Computed values

r²SCAN run on Na2PtF6 in P321 finished: calculated lowest direct bandgap = 3.35 eV, bandgap calculated with spin–orbit coupling (SOC) = 3.11 eV
r2SCAN+U run on Na3Li3CoCl8 in R-3m finished: total magnetic moment per atom = 0.00 μ_B/atom